Simulation summary

Task: estimate the r2SCAN on r2SCAN+rVV10 geometries result for a C atom (bonded to 2 H and 2 C; one of 2 alike) of intact adsorbed Ru(EtCp)2 on bare Rh(111) (coverage 1.01 per nm²) (remark: partly dissociated, with a bond stretched by over 18%).
Answer: max–min spread in initial-state C 1s chemical shifts among like atoms 0.30 eV

Task: estimate the rev-vdW-DF2 result for the band of the N-H stretch of NH bonded to Hf and N (one mode per cell) at the reacting site after the step N-HfCl3* + N2H4 → N-HfCl2(NHNH2)* + HCl (earlier: HfCl4 binds at N-H and loses Cl as HCl) on (0001) surface of β-Si3N4 bearing 6.0 NH2 and 6.0 NH per square nanometer (cell area 1.5 nm²) (remark: the product may have lower forms).
Answer: average length of the stretching bonds 1.025 Å

Task: estimate the r2SCAN with HSE06 band edges result for Ce on Si's site in GeSi3 (P-4m2) (an ordered alloy, on the 2g site with 2 Si + 2 Ge neighbours at a mean 2.38 Å, with the pure elements as reservoirs) (remark: not converged with the cell's size; not checked against measurements).
Answer: defect formation energy E^f for a mid-gap Fermi level 2.16 eV and most stable charge state with the Fermi level at midgap 1 e

Task: estimate the r2SCAN result for an In atom (bonded to 6 O at 2.10 to 2.26 Å) in a-In-Ga-O (cation ratio In:Ga = 3:1) (defect-free, melt-quenched sample 7) (remark: such values missed their lab check, which had only other elements; a learned potential made the glass; the sign means little, as η is near 1).
Answer: nuclear quadrupole interaction constant C_Q(¹¹⁵In) -79 MHz and η_Q 0.93

Task: estimate the RPBE at r2SCAN's lattice result for Ag on Cd's site next to Na on Cd's site in zinc-blende CdTe (F-43m) (charge 0, Cs symmetry, local vibrational mode: the 2nd highest of 4 found about its light atoms, mostly of atoms other than the defect's Na) (remark: may lie within the host's longitudinal optical band).
Answer: harmonic mode frequency ω (64-site supercell, Brillouin zone sampled at one point) 165 cm^-1

Task: estimate the HSE06 result for interstitial O near the interface of SiO2 on Si0.75Ge0.25(110) strained to Si (1.8 Å into the Si0.75Ge0.25 from interface 1, bonded to 2 Si at charge 0, bonded to 2 Si at charge -2, Fermi level at the VBM of Si0.75Ge0.25, against O2 molecules) (remark: one site in one model; not checked against measurements).
Answer: formation energy (q = 0) -3.01 eV, formation energy (q = -1) -0.47 eV and formation energy (q = -2) 0.77 eV

Task: estimate the PBEsol on HSE06 geometries result for Mg on Al's site next to a vacancy of Al in wurtzite AlN (P63mc) (charge 0, spin 1, about Cs symmetry) (remark: the ground state is unsure; may be spin-contaminated).
Answer: total spin-up minus spin-down population of the Al atoms 0.04 electrons, total spin-up minus spin-down population of the Mg atoms 0.00 electrons and total spin-up minus spin-down population of the N atoms 1.96 electrons

Task: estimate the RPBE on r2SCAN+rVV10 geometries result for a RhAl(001)/PbZr0.5Ti0.5O3(001)/RhAl(001) capacitor (P4mm film, Rh-terminated electrodes) under short-circuit boundary conditions (17 cation planes thick, ending in PbO, ordered alloy, CsCl-type RhAl strained to fit the film, abrupt single-domain model) (remark: the same calculation in r2SCAN+rVV10 missed its lab check; the electrode is strained by up to 5.2%; includes any change in the interface's bonding).
Answer: ferroelectric modulation of the electron barrier height (polarisation away from minus towards the electrode) 0.48 eV

Task: estimate the RPBE at r2SCAN's lattice result for silicon on the carbon site next to a sulfur dopant on a carbon site in 4H-silicon carbide (P63mc, no. 186) (polytype 4H, defect charge +2, local symmetry C1).
Answer: ⟨d(Si–Si)⟩ over 4 Si neighbors of the defect Si 2.149 Å

Q: What does r2SCAN+rVV10 give for the reaction O-SiH3* + Me2NNH2 → O-SiH2(NHNMe2)* + H2 (co-reactant's ligand exchange; following O-H* + SiH3(NiPr2) → O-SiH3* + HNiPr2; the grafted Si is bonded to one O of the surface) on α-cristobalite SiO2(101) surface with 4.9 single silanol groups/nm² (1.63 nm² supercell)?
A: The zero-point energy correction to the activation barrier from the adsorbed state is -0.08 eV, the zero-point energy correction to the transition-state energy relative to the separated reactants is 0.00 eV, the ZPE(adsorbed pre-reaction complex) − ZPE(separated reactants) is 0.07 eV and the ZPE(separated products) − ZPE(separated reactants) is -0.17 eV.

Task: estimate the r2SCAN+rVV10 result for Nb_5 cluster on the clean TaC(100) surface (most stable three-dimensional or standing geometry).
Answer: shortest intracluster Nb–Nb distance 2.50 Å, shortest adsorbate–C(surface) distance 2.04 Å, total Bader charge of the cluster 1.53 e, μ_spin(cluster), Hirshfeld 0.0 Bohr magnetons and cluster/support interaction energy with the isolated cluster kept at its adsorbed geometry (positive for attraction) 16.47 eV

Task: estimate the r2SCAN result for N on O's site in MgO (Fm-3m) (net spin 1 μB at charge 0 and 0 μB at charge -1) (remark: such values missed their lab check).
Answer: Franck–Condon relaxation energy in charge state 0 after a vertical transition from charge state -1 1.16 eV, S_HR in charge state 0, from the geometry of charge state -1 17, effective phonon energy at charge 0, 0/-1 configuration coordinate 62 meV, Franck–Condon relaxation energy in charge state -1 after a vertical transition from charge state 0 1.25 eV, S_HR in charge state -1, from the geometry of charge state 0 17 and effective phonon energy at charge -1, 0/-1 configuration coordinate 65 meV

Task: estimate the harmonic transition-state theory on r2SCAN+rVV10//rev-vdW-DF2 result for the reaction Ir(EtCp)* + H* → Ir* + EtCpH* on Ir(211) (EtCpH: 1-ethylcyclopentadiene) (remark: the same calculation in rev-vdW-DF2 missed its lab check on barriers; an adsorbate's ring lies on the surface, and has nearly left its metal; the saddle is only one stage's, and another may be higher; DFT didn't follow the whole path).
Answer: lg(k_f/s⁻¹) at 200 °C, site-normalised, unit coverages -3.6, lg(k_f/s⁻¹) at 300 °C, site-normalised, unit coverages -0.6 and lg(k_f/s⁻¹) at 400 °C, site-normalised, unit coverages 1.5

Task: estimate the r2SCAN result for vacancy-compensated Mg-doped wurtzite AlN (Mg on 12.5% of cation sites, vacancies on 4.17% of N sites) (zero stress, single Al42Mg6N46 SQS, homogeneous polarization switching via the nonpolar h-BN-like phase) (remark: the same calculation in r2SCAN+rVV10 missed its lab check; real films switch at far lower fields).
Answer: E_c,int from the path's maximum slope, forward direction 23.8 MV/cm and intrinsic E_c from the steepest slope of the path (backward) 23.7 MV/cm

Task: estimate the rev-vdW-DF2 result for the reaction Ni(CH2CHCH2)* → Ni* + CH2CHCH2* on Al-terminated NiAl(100) (remark: this method missed its lab check).
Answer: reaction barrier measured from the adsorbed reactant 0.80 eV

Q: What does HSE06 give for a silicon dopant on an arsenic site next to a copper dopant on a gallium site in zinc-blende gallium arsenide (F-43m, no. 216) (minimum-energy configuration at every charge state) (remark: the pair may not be bound)?
A: The P_min (q = -2, E_F at VBM), lowest principal value of the elastic dipole tensor P_ij (P > 0 for expansion) is -6.6 eV, the intermediate principal value of the force dipole tensor (elastic dipole, positive for dilation of the crystal) in the -2 charge state, E_F at the valence band top is 0.3 eV and the largest elastic dipole eigenvalue at charge -2, Fermi energy at the valence-band maximum (positive if the lattice expands) is 0.3 eV.